ordered In0.5Ga0.5N [P3m1] / PET-OMAD-S (machine-learned potential) / shear modulus (Hill average) 67.04 GPa / Young's modulus (Hill average) 175.0 GPa / elastic constant C11 239.7 GPa / elastic constant C12 106.7 GPa / elastic constant C13 89.19 GPa / elastic constant C33 300.7 GPa
AlCr2Ti2N3 [P6_3mc] / MACE-MPA-0 (machine-learned potential) / shear modulus (Hill average) 107.4 GPa / Young's modulus (Hill average) 271.3 GPa / elastic constant C11 308.4 GPa / elastic constant C12 111.7 GPa / elastic constant C13 132.8 GPa / elastic constant C33 356.6 GPa
TiZrNi2O6 [R3] / SevenNet-l3i5 (machine-learned potential) / shear modulus (Hill average) 60.72 GPa / Young's modulus (Hill average) 162.0 GPa / elastic constant C11 277.5 GPa / elastic constant C12 157.5 GPa / elastic constant C13 105.9 GPa / elastic constant C33 206.1 GPa
NbTi4N5 [Immm] / SevenNet-0 (machine-learned potential) / shear modulus (Hill average) 121.4 GPa / Young's modulus (Hill average) 319.6 GPa / Poisson's ratio (Hill average) 0.316 / longitudinal speed of sound in a polycrystal 8.727 km/s / transverse speed of sound in a polycrystal 4.524 km/s / elastic Debye temperature 701.6 K
magnesium metagermanate (MgGeO3) [C2/m] / MACE-MPA-0 (machine-learned potential) / shear modulus (Hill average) 67.98 GPa / Young's modulus (Hill average) 171.6 GPa / Poisson's ratio (Hill average) 0.262 / longitudinal speed of sound in a polycrystal 7.046 km/s / transverse speed of sound in a polycrystal 4.001 km/s / elastic Debye temperature 589.6 K [experiment: MgGeO3 (ilmenite structure, R-3): longitudinal speed of sound 7.97 km/s (polycrystal), transverse speed of sound 4.21 km/s (polycrystal)]
Mn6GaPdN2 [Fm-3m] / PET-OMat-S (machine-learned potential) / shear modulus (Hill average) 20.71 GPa / Young's modulus (Hill average) 58.16 GPa / elastic constant C11 128.6 GPa / elastic constant C12 87.51 GPa / elastic constant C44 20.81 GPa
LaBiS3 [P3m1] / PET-OMat-S (machine-learned potential) / shear modulus (Hill average) 13.20 GPa / Young's modulus (Hill average) 36.47 GPa / elastic constant C11 73.07 GPa / elastic constant C12 47.61 GPa / elastic constant C13 40.87 GPa / elastic constant C33 60.49 GPa
BaSi2 [P6/mmm] / PET-OMAD-S (machine-learned potential) / shear modulus (Hill average) 16.45 GPa / Young's modulus (Hill average) 44.45 GPa / elastic constant C11 63.66 GPa / elastic constant C12 55.74 GPa / elastic constant C13 30.59 GPa / elastic constant C33 86.65 GPa
Ru3PdGe4 [Pm] / PET-OMat-S (machine-learned potential) / shear modulus (Hill average) 74.83 GPa / Young's modulus (Hill average) 194.9 GPa / Poisson's ratio (Hill average) 0.302 / longitudinal speed of sound in a polycrystal 5.281 km/s / transverse speed of sound in a polycrystal 2.811 km/s / elastic Debye temperature 376.3 K
MgPbSb4O12 [P-31m] / SevenNet-l3i5 (machine-learned potential) / shear modulus (Hill average) 48.10 GPa / Young's modulus (Hill average) 124.3 GPa / elastic constant C11 225.1 GPa / elastic constant C12 109.2 GPa / elastic constant C13 51.92 GPa / elastic constant C33 107.7 GPa
ordered Sn1.5Ge1.5N4 [R3] / PET-OMat-S (machine-learned potential) / shear modulus (Hill average) 56.26 GPa / Young's modulus (Hill average) 146.3 GPa / elastic constant C11 202.5 GPa / elastic constant C12 73.22 GPa / elastic constant C13 72.24 GPa / elastic constant C33 263.1 GPa
Zr2CSi [Pmc2_1] / PET-OMAD-S (machine-learned potential) / shear modulus (Hill average) 107.4 GPa / Young's modulus (Hill average) 267.3 GPa / Poisson's ratio (Hill average) 0.245 / longitudinal speed of sound in a polycrystal 7.015 km/s / transverse speed of sound in a polycrystal 4.079 km/s / elastic Debye temperature 554.9 K